DFT results

Formula, Case, Theory, Remark, Result
amorphous 2:3:1 indium-gallium-zinc oxide, "Ga atom (bonded to 5 O; 3.83 Å from the defect) at an O vacancy with one H 2.5 Å away (charge -1; as H on metal; the missing O was bonded to 2 Ga and 1 Zn; the metals nearest to the vacant site are Ga at 1.4 Å, Zn at 1.6 Å, Ga at 2.9 Å, Ga at 3.4 Å and Zn at 3.4 Å)", LAK on r2SCAN geometries, "such values missed their lab check; a learned potential made the glass; metals trap two of the electrons, and in HSE06 such forms are almost never as stable as charge +1", gallium-71 quadrupolar coupling C_Q -12.3 MHz
amorphous Ga-Zn mixed oxide with a molar Ga-to-Zn ratio of 1:1, "Ga atom (bonded to 4 O; 3.06 Å from the defect) at an O vacancy (charge +2; the missing O was bonded to 1 Ga and 2 Zn; nearest metals Zn at 2.5 Å, Zn at 2.5 Å, Ga at 2.8 Å, Ga at 3.1 Å and Ga at 3.4 Å)", LAK on r2SCAN geometries, such values missed their lab check; a learned potential made the glass; includes a lasting rearrangement of the glass, gallium-71 quadrupolar coupling C_Q -18.4 MHz
amorphous Ga-Zn mixed oxide with a molar Ga-to-Zn ratio of 5:1, "Ga atom (bonded to 4 O; 3.70 Å from the defect) at an O vacancy holding one H (charge -1; as H on metal; the missing O was bonded to 3 Ga; nearest metals Ga at 1.6 Å, Ga at 1.7 Å, Ga at 2.1 Å, Ga at 3.2 Å and Ga at 3.6 Å)", LAK on r2SCAN geometries, such values missed their lab check; a learned potential made the glass; metals trap two of the electrons, gallium-71 quadrupolar coupling C_Q -34.4 MHz
amorphous 1:1:2 indium-gallium-zinc oxide, "Ga atom (bonded to 4 O at 1.80 to 1.89 Å) (the 3rd highest in coupling of 3 such), melt-quench model no. 8, without defects", HSE06 on r2SCAN geometries, such values missed their lab check; a learned potential made the glass, gallium-71 quadrupolar coupling C_Q -20.1 MHz
underdense amorphous InGaZnO4 of density 5.24 g/cm³, "Ga atom (bonded to 4 O; 3.40 Å from the defect) at an O vacancy with one H 2.5 Å away (charge -1; as H on metal; the missing O was bonded to 2 In and 2 Zn; the metals nearest to the vacant site are In at 1.7 Å, Zn at 1.8 Å, In at 2.1 Å, Zn at 2.3 Å and Ga at 3.4 Å)", r²SCAN, "such values missed their lab check; a learned potential made the glass; it may ionize in a larger cell; metals trap two of the electrons, and in HSE06 such forms are almost never as stable as charge +1", gallium-71 quadrupolar coupling C_Q 24.1 MHz; η (EFG) 0.19
amorphous Ga2O3 (a-Ga2O3), "Ga atom (bonded to 4 O; 3.27 Å from the defect) at an O vacancy (charge 0; the missing O was bonded to 3 Ga; nearest metals Ga at 1.4 Å, Ga at 1.5 Å, Ga at 2.3 Å, Ga at 3.3 Å and Ga at 3.3 Å)", LAK on r2SCAN geometries, "such values missed their lab check; a learned potential made the glass; the sign means little, as η is near 1", gallium-71 quadrupolar coupling C_Q -18.6 MHz
amorphous In-Ga mixed oxide with a molar In-to-Ga ratio of 1:2, "Ga atom (bonded to 4 O; 2.52 Å from the defect) at interstitial H (charge +1; as a hydroxyl; nearest metals Ga at 2.5 Å, Ga at 2.6 Å, Ga at 2.8 Å, Ga at 2.9 Å and In at 3.1 Å)", HSE06 on r2SCAN geometries, such values missed their lab check; a learned potential made the glass; includes a lasting rearrangement of the glass, gallium-71 quadrupolar coupling C_Q -16.6 MHz
amorphous In-Ga mixed oxide with a molar In-to-Ga ratio of 1:5, "Ga atom (bonded to 4 O; 3.15 Å from the defect) at an O vacancy holding one H (charge +1; as H on metal; the missing O was bonded to 4 Ga; nearest metals Ga at 1.9 Å, Ga at 2.1 Å, Ga at 2.5 Å, Ga at 2.7 Å and Ga at 3.0 Å)", HSE06 on r2SCAN geometries, such values missed their lab check; a learned potential made the glass; the structure isn't a minimum in HSE06; includes a lasting rearrangement of the glass, gallium-71 quadrupolar coupling C_Q -21.5 MHz
amorphous 1:4:1 indium-gallium-zinc oxide, "Ga atom (bonded to 4 O at 1.82 to 1.92 Å), melt-quench model no. 7, without defects", r²SCAN, such values missed their lab check; a learned potential made the glass, gallium-71 quadrupolar coupling C_Q 15.7 MHz; η (EFG) 0.62
amorphous In-Ga mixed oxide with a molar In-to-Ga ratio of 1:1, "Ga atom (bonded to 6 O; 2.74 Å from the defect) at interstitial H (charge -1; as a hydroxyl; nearest metals Ga at 2.3 Å, In at 2.6 Å, In at 2.7 Å, Ga at 2.7 Å and Ga at 2.7 Å)", LAK on r2SCAN geometries, "such values missed their lab check; a learned potential made the glass; metals trap two of the electrons, and in HSE06 such forms are almost never as stable as charge +1; includes a lasting rearrangement of the glass", gallium-71 quadrupolar coupling C_Q -19.2 MHz
amorphous Ga-Zn mixed oxide with a molar Ga-to-Zn ratio of 2:1, "Ga atom (bonded to 4 O; 3.94 Å from the defect) at interstitial H (charge +1; as a hydroxyl; nearest metals Ga at 2.5 Å, Ga at 2.6 Å, Ga at 2.7 Å, Zn at 2.9 Å and Ga at 2.9 Å)", HSE06 on r2SCAN geometries, such values missed their lab check; a learned potential made the glass; includes a lasting rearrangement of the glass, gallium-71 quadrupolar coupling C_Q -9.0 MHz
amorphous 1:3:2 indium-gallium-zinc oxide, "Ga atom (bonded to 4 O at 1.85 to 1.88 Å), melt-quench model no. 6, without defects", r²SCAN, such values missed their lab check; a learned potential made the glass, gallium-71 quadrupolar coupling C_Q -11.4 MHz; η (EFG) 0.80
amorphous 4:1:1 indium-gallium-zinc oxide, "Ga atom (bonded to 5 O at 1.87 to 2.07 Å), melt-quench model no. 6, without defects", r²SCAN, such values missed their lab check; a learned potential made the glass, gallium-71 quadrupolar coupling C_Q -17.7 MHz; η (EFG) 0.87
amorphous In-Ga mixed oxide with a molar In-to-Ga ratio of 2:1, "Ga atom (bonded to 4 O at 1.81 to 1.86 Å), melt-quench model no. 5, without defects", r²SCAN, such values missed their lab check; a learned potential made the glass, gallium-71 quadrupolar coupling C_Q 18.1 MHz; η (EFG) 0.33
amorphous In-Ga-Zn oxide (In:Ga:Zn = 1:1:4), "Ga atom (bonded to 5 O; 3.70 Å from the defect) at interstitial H (charge -1; as H on metal; nearest metals Zn at 1.8 Å, Ga at 1.8 Å, Zn at 2.2 Å, Zn at 2.5 Å and Zn at 2.7 Å)", HSE06 on r2SCAN geometries, such values missed their lab check; a learned potential made the glass; usually not the lowest form at this charge, gallium-71 quadrupolar coupling C_Q -10.7 MHz
amorphous In-Ga-Zn oxide (In:Ga:Zn = 1:3:6), "Ga atom (bonded to 4 O at 1.83 to 1.87 Å), defect-free, quenched sample 8", HSE06 on r2SCAN geometries, such values missed their lab check; a learned potential made the glass, gallium-71 quadrupolar coupling C_Q 14.5 MHz
amorphous Ga-Zn oxide (Ga:Zn = 1:5), "Ga atom (bonded to 4 O; 3.62 Å from the defect) at an O vacancy (charge +2; the missing O was bonded to 2 Ga and 1 Zn; nearest metals Ga at 1.9 Å, Zn at 2.2 Å, Zn at 3.3 Å, Zn at 3.5 Å and Zn at 3.5 Å)", HSE06 on r2SCAN geometries, such values missed their lab check; a learned potential made the glass; includes a lasting rearrangement of the glass, gallium-71 quadrupolar coupling C_Q 19.3 MHz
amorphous Ga-Zn oxide (Ga:Zn = 1:2), "Ga atom (bonded to 4 O; 3.66 Å from the defect) (the lower in coupling of 2 such) at interstitial H (charge -1; as H on metal; nearest metals Ga at 1.6 Å, Ga at 2.4 Å, Zn at 3.0 Å, Zn at 3.2 Å and Zn at 3.3 Å)", LAK on r2SCAN geometries, such values missed their lab check; a learned potential made the glass; usually not the lowest form at this charge; includes a lasting rearrangement of the glass, gallium-71 quadrupolar coupling C_Q -7.0 MHz
amorphous 2:1:3 indium-gallium-zinc oxide, "Ga atom (bonded to 5 O; 3.69 Å from the defect) at interstitial H (charge -1; as H on metal; nearest metals Ga at 1.6 Å, In at 2.1 Å, In at 2.9 Å, Zn at 3.4 Å and Ga at 3.7 Å)", r²SCAN, such values missed their lab check; a learned potential made the glass; usually not the lowest form at this charge; includes a lasting rearrangement of the glass, gallium-71 quadrupolar coupling C_Q 12.6 MHz; η (EFG) 0.21
amorphous 1:2:1 indium-gallium-zinc oxide, "Ga atom (bonded to 5 O; 3.71 Å from the defect) at an O vacancy holding one H (charge +1; as H on metal; the missing O was bonded to 1 In and 2 Zn; nearest metals Zn at 1.9 Å, In at 1.9 Å, Zn at 1.9 Å, Ga at 3.5 Å and Ga at 3.7 Å)", LAK on r2SCAN geometries, such values missed their lab check; a learned potential made the glass; includes a lasting rearrangement of the glass, gallium-71 quadrupolar coupling C_Q 16.4 MHz